{"formula": "the aqueous cleavage of the Si-O bond of Si(OH)2F-OSiH3 (a cluster model of SiO2) by HF with H3O⁺", "case": "3 further explicit waters, etchant at 1 mol/L, its parts already together, associative path", "xc": "r²SCAN-D4/SMD//B3LYP-D4", "remark": "this method missed its lab check", "Gibbs energy of the reactant complex relative to the separated reactants (25 °C) [kJ/mol]": 22.4, "Gibbs energy of the first transition state relative to the separated reactants (Si-F forms and H transfer, 25 °C) [kJ/mol]": 53.2, "Gibbs energy of the first intermediate relative to the separated reactants (adduct, 25 °C) [kJ/mol]": 27.6, "Gibbs energy of the second intermediate relative to the separated reactants (adduct, 25 °C) [kJ/mol]": 33.2, "Gibbs energy of the third transition state relative to the separated reactants (Si-O breaks, 25 °C) [kJ/mol]": 41.5, "Gibbs energy of the product complex relative to the separated reactants (25 °C) [kJ/mol]": 16.4}
{"formula": "one Nb atom adsorbed on two epitaxial Nb monolayers constrained to the in-plane lattice of their Mo(110) substrate", "xc": "transition-state theory on r²SCAN+rVV10", "remark": "not checked against measurements; functionals disagree on its spin; the added element's arrangement is assumed", "rate per path of hopping in the easiest direction (25 °C) [s⁻¹]": 2.2e+09, "rate per path of hopping in the easiest direction (100 °C) [s⁻¹]": 8.6e+09, "rate per path of hopping in the easiest direction (250 °C) [s⁻¹]": 4e+10}
{"formula": "lanthanum copper silicide (LaCuSi)", "sg": "P6_3/mmc", "case": "r2SCAN structure", "xc": "r²SCAN + SOC", "ballistic conductance per area (across the (0001) plane) [×10¹⁵ S/m²]": 0.113, "ballistic conductance per area (across the (10-10) plane) [×10¹⁵ S/m²]": 0.217, "ballistic conductance per area (across the (11-20) plane) [×10¹⁵ S/m²]": 0.218, "ballistic conductance per area (across the (10-11) plane) [×10¹⁵ S/m²]": 0.208}
{"formula": "SiO2 in non-crystalline form", "case": "one HCl molecule", "xc": "rev-vdW-DF2 on r²SCAN+rVV10 geometries", "remark": "not checked against measurements; a learned potential made the glass", "barrier to permeation (highest point of the easiest path through the glass, relative to the free gas, median over 5 cells) [eV]": 1.31, "barrier to diffusion (highest point of the easiest path through the glass, relative to the lowest site, median over 5 cells) [eV]": 1.74}